PBEsol ΔSCF on r²SCAN+rVV10 geometries run on clean Cu(100), surface Cu atom (bonded to 8 Cu, and to O of the adsorbate; 0.1 Å above the adsorbate-free surface's top heavy atom; one of 2 alike) beside intact adsorbed H2O2, adsorbate coverage of 0.99 per nm² (remark: at best metastable, as a reacted form is lower) finished: core-level Cu 2p3/2 binding energy (from the Fermi level, calibrated to one measured line) = 932.40 eV, core-level Cu 2p3/2 binding-energy shift (relative to the substrate's own line) = -0.41 eV